Computed values

G₀W₀@r²SCAN run on F2H4LiSrY (#107) finished: fast impact-ionisation onset E_onset (electrons, G0W0) = 8.8 eV, calculated G₀W₀ QP energy gap taken as input to the ionization rates = 3.57 eV, fast impact ionisation onset E_onset for holes (G₀W₀) = 16.4 eV, G0W0 electron lifetime at 15 eV above the CBM = 1.04 fs
G₀W₀@r²SCAN run on KNbTe2 (R3m) finished: fast impact-ionisation onset E_onset (electrons, G0W0) = 2.2 eV, calculated G₀W₀ QP energy gap taken as input to the ionization rates = 0.87 eV, fast impact ionisation onset E_onset for holes (G₀W₀) = 3.2 eV, G0W0 electron lifetime at 15 eV above the CBM = 0.42 fs
G₀W₀@r²SCAN run on CdCs2Sn (#63) finished: fast impact-ionisation onset E_onset (electrons, G0W0) = 2.7 eV, fast impact ionisation onset E_onset for holes (G₀W₀) = 2.4 eV, G0W0 electron lifetime at 15 eV above the CBM = 0.51 fs, calculated G₀W₀ QP energy gap taken as input to the ionization rates = 0.72 eV
G₀W₀@r²SCAN run on HfO20Ta6Te (#115) finished: fast impact-ionisation onset E_onset (electrons, G0W0) = 10.5 eV, fast impact ionisation onset E_onset for holes (G₀W₀) = 6.6 eV, G0W0 electron lifetime at 15 eV above the CBM = 2.15 fs, calculated G₀W₀ QP energy gap taken as input to the ionization rates = 2.10 eV
G₀W₀@r²SCAN run on P2S3Se3Sn (#146) finished: fast impact-ionisation onset E_onset (electrons, G0W0) = 4.9 eV, calculated G₀W₀ QP energy gap taken as input to the ionization rates = 1.72 eV, fast impact ionisation onset E_onset for holes (G₀W₀) = 3.4 eV, G0W0 electron lifetime at 15 eV above the CBM = 0.63 fs
G₀W₀@r²SCAN run on SSe3Tc2 (#2) finished: fast impact-ionisation onset E_onset (electrons, G0W0) = 3 eV, fast impact ionisation onset E_onset for holes (G₀W₀) = 3.2 eV, G0W0 electron lifetime at 15 eV above the CBM = 0.55 fs, calculated G₀W₀ QP energy gap taken as input to the ionization rates = 1.37 eV
G₀W₀@r²SCAN run on KTaTe2 (P63/mmc) finished: fast impact-ionisation onset E_onset (electrons, G0W0) = 2.5 eV, calculated G₀W₀ QP energy gap taken as input to the ionization rates = 1.01 eV, fast impact ionisation onset E_onset for holes (G₀W₀) = 3.6 eV, G0W0 electron lifetime at 15 eV above the CBM = 0.44 fs
G₀W₀@r²SCAN run on TlTaO3F2 (Cc) finished: fast impact-ionisation onset E_onset (electrons, G0W0) = 8.7 eV, calculated G₀W₀ QP energy gap taken as input to the ionization rates = 3.31 eV, fast impact ionisation onset E_onset for holes (G₀W₀) = 5.9 eV, G0W0 electron lifetime at 15 eV above the CBM = 1.97 fs
G₀W₀@r²SCAN run on Ba2O6PbTi (#225) finished: fast impact-ionisation onset E_onset (electrons, G0W0) = 10.3 eV, calculated G₀W₀ QP energy gap taken as input to the ionization rates = 3.19 eV, fast impact ionisation onset E_onset for holes (G₀W₀) = 7.1 eV, G0W0 electron lifetime at 15 eV above the CBM = 1.33 fs
G₀W₀@r²SCAN run on GaGeLi2NO3 (#40) finished: fast impact-ionisation onset E_onset (electrons, G0W0) = 12.7 eV, calculated G₀W₀ QP energy gap taken as input to the ionization rates = 5.42 eV, fast impact ionisation onset E_onset for holes (G₀W₀) = 12.2 eV, G0W0 electron lifetime at 15 eV above the CBM = 3.03 fs
G₀W₀@r²SCAN run on Ba3GeO4 (#31) finished: fast impact-ionisation onset E_onset (electrons, G0W0) = 8.7 eV, calculated G₀W₀ QP energy gap taken as input to the ionization rates = 4.21 eV, fast impact ionisation onset E_onset for holes (G₀W₀) = 6.9 eV, G0W0 electron lifetime at 15 eV above the CBM = 0.84 fs
G₀W₀@r²SCAN run on CdCs4HgSn2 (#51) finished: fast impact-ionisation onset E_onset (electrons, G0W0) = 2.4 eV, calculated G₀W₀ QP energy gap taken as input to the ionization rates = 0.72 eV, fast impact ionisation onset E_onset for holes (G₀W₀) = 1.3 eV, G0W0 electron lifetime at 15 eV above the CBM = 0.52 fs
G₀W₀@r²SCAN run on O6PbRa2Ti (#99) finished: fast impact-ionisation onset E_onset (electrons, G0W0) = 10.1 eV, calculated G₀W₀ QP energy gap taken as input to the ionization rates = 2.26 eV, G0W0 electron lifetime at 15 eV above the CBM = 1.87 fs